Calculated properties

According to DFT-PBEsol, Y₃SbTe₂ in P3̄m1 has a lowest ω_opt(Γ) (< 0 if imaginary) of 82.73 cm-1, a ρph(300 K) in the ab plane of 31.57 uOhm cm, an e-ph resistivity at room temperature (I ∥ c) of 30.48 uOhm cm, an e-ph coupling constant of 0.489 and a mean free path le of conduction electrons at room temperature of 5.154 nm.
At the DFT-PBEsol level, Hg₃SSeTe in P3m1 shows a lowest ω_opt(Γ) (< 0 if imaginary) of 17.53 cm-1.
According to hybrid DFT (HSE06), Ba2RuInO6 in Fm-3m (remark: not the ground state) has a lowest ω_opt(Γ) (< 0 if imaginary) of 72.20 cm-1.
At the DFT (LDA) level, Pb₃Ge₅ in Amm2 shows a lowest ω_opt(Γ) (< 0 if imaginary) of 29.18 cm-1.
According to DFT (r2SCAN), Pb2Sn2HgS5 in Cm (-0.75% biaxial strain in the (010) plane) has a lowest ω_opt(Γ) (< 0 if imaginary) of 25.72 cm-1.
At the DFT-PBEsol level, HfO₂ in P4₂/nmc (under biaxial strain of +1.5% in the (110) plane) shows a lowest ω_opt(Γ) (< 0 if imaginary) of 61.54 cm-1.
At the PET-MAD-S 1.6+D3(BJ) (machine-learned potential) level, ordered Mg₀.₅Zn₀.₅PbBr₄ in C2/m (uniaxial strain ∥ [010]: -3%) shows a lowest ω_opt(Γ) (< 0 if imaginary) of 29.91 cm-1.
At the DFT (r2SCAN) level, Sc₂S₂O₆ClF in Pm (at the lattice parameters of Sc₂Se₂O₆ClF) shows a lowest ω_opt(Γ) (< 0 if imaginary) of 78.26 cm-1, a mean high-frequency relative permittivity of 3.008 and a mean long-wavelength refractive index of 1.734.
At the MACE-MPA-0 (machine-learned potential) level, Li5CuO4 in C2/m shows a lowest ω_opt(Γ) (< 0 if imaginary) of 241.9 cm-1.
At the DFT-PBEsol level, EuAg₅ in F4̄3m shows a lowest ω_opt(Γ) (< 0 if imaginary) of 54.76 cm-1.
At the DFT (r2SCAN) level, NbW₂Mo₉ in Immm (under biaxial strain of -0.75% in the (010) plane) shows a lowest ω_opt(Γ) (< 0 if imaginary) of 139.3 cm-1.
At the DFT-PBEsol level, LuYRu₂Si₂ in P4mm shows a lowest ω_opt(Γ) (< 0 if imaginary) of 103.0 cm-1, a ρph(300 K) in the ab plane of 40.60 uOhm cm, an e-ph resistivity at room temperature (I ∥ c) of 38.30 uOhm cm, an e-ph coupling constant of 0.385 and a mean free path le of conduction electrons at room temperature of 4.174 nm.
According to SevenNet-l3i5 (machine-learned potential), Ni4AuCuSn2 in Amm2 has a lowest ω_opt(Γ) (< 0 if imaginary) of 56.93 cm-1.
According to DFT-PBEsol, V₂WTi₂ in R3̄m has a lowest ω_opt(Γ) (< 0 if imaginary) of 142.3 cm-1, a ρph(300 K) in the ab plane of 44.05 uOhm cm, an e-ph resistivity at room temperature (I ∥ c) of 62.82 uOhm cm, an e-ph coupling constant of 1.010 and a mean free path le of conduction electrons at room temperature of 1.724 nm.
According to DFT (r2SCAN), CsZnAlF₆ in P312 has a lowest ω_opt(Γ) (< 0 if imaginary) of 58.86 cm-1, a mean high-frequency relative permittivity of 1.964, a mean long-wavelength refractive index of 1.401 and a ne − no of -0.011.
At the DFT-PBEsol level, Cs2PdSe2 in Immm shows a lowest ω_opt(Γ) (< 0 if imaginary) of 43.17 cm-1.
At the PET-OMat-S (machine-learned potential) level, B₂NP in P4̄m2 shows a lowest ω_opt(Γ) (< 0 if imaginary) of 253.5 cm-1.
According to DFT (r2SCAN), L12 NbRh₃ (under biaxial strain of -3% in the (110) plane) has a lowest ω_opt(Γ) (< 0 if imaginary) of 135.8 cm-1.
According to DFT (r2SCAN), AuAsTe4 in C2/m (at 1.5 GPa) has a lowest ω_opt(Γ) (< 0 if imaginary) of 36.23 cm-1.
According to DFT-PBEsol, LiAgGa₂S₄ in I4̄ (at the lattice parameters of LiAgGa₂Se₄) has a lowest ω_opt(Γ) (< 0 if imaginary) of 54.81 cm-1, a mean high-frequency relative permittivity of 6.121 and a mean long-wavelength refractive index of 2.474.
At the DFT-PBEsol level, Ag₂ZnSiS₄ in I4̄ shows a lowest ω_opt(Γ) (< 0 if imaginary) of 32.31 cm-1, a mean high-frequency relative permittivity of 6.934, a mean long-wavelength refractive index of 2.633 and a ne − no of -0.070.
According to hybrid DFT (HSE06), Ir3In2Al in P4/mmm (+3.6% biaxial strain in the (001) plane) has a lowest ω_opt(Γ) (< 0 if imaginary) of 68.42 cm-1.
According to optB88-vdW, ordered AlP₀.₅Sb₀.₅ in R3m (uniaxial strain ∥ [0001]: +2.25%) has a lowest ω_opt(Γ) (< 0 if imaginary) of 47.13 cm-1.
According to DFT-PBEsol, Ta5Cr in P4/mmm has a lowest ω_opt(Γ) (< 0 if imaginary) of 46.45 cm-1.
According to PBEsol+U, cubic Cu₃N (under biaxial strain of +2.4% in the (110) plane) has a lowest ω_opt(Γ) (< 0 if imaginary) of 82.57 cm-1.
At the DFT-PBEsol level, BeGaAlSe₄ in I4̄ shows a lowest ω_opt(Γ) (< 0 if imaginary) of 90.89 cm-1, a mean high-frequency relative permittivity of 7.127 and a mean long-wavelength refractive index of 2.670.
At the DFT (r2SCAN) level, ScSbTi4O11 in Cm shows a lowest ω_opt(Γ) (< 0 if imaginary) of -137.9 cm-1, a mean high-frequency relative permittivity of 5.743 and a mean long-wavelength refractive index of 2.396.
According to DFT-PBEsol, WRu₂Ni in P4/mmm (uniaxial strain ∥ [001]: +2%) has a lowest ω_opt(Γ) (< 0 if imaginary) of 112.9 cm-1.
According to DFT (r2SCAN), orthorhombic tridymite (SiO2) in C2221 (+0.5% biaxial strain in the (001) plane) has a lowest ω_opt(Γ) (< 0 if imaginary) of 50.67 cm-1.
At the DFT (r2SCAN) level, YAgS₂ in P3̄m1 (at the lattice parameters of YAgSe₂) shows a lowest ω_opt(Γ) (< 0 if imaginary) of -50.48 cm-1, a mean high-frequency relative permittivity of 6.614, a mean long-wavelength refractive index of 2.572 and a ne − no of -0.039.
At the HSE12s level, ReSi in P213 shows a lowest ω_opt(Γ) (< 0 if imaginary) of 133.8 cm-1.
According to PET-MAD-S 1.6+D3(BJ) (machine-learned potential), BaGa₂H₆ in R3m has a lowest ω_opt(Γ) (< 0 if imaginary) of -329.4 cm-1.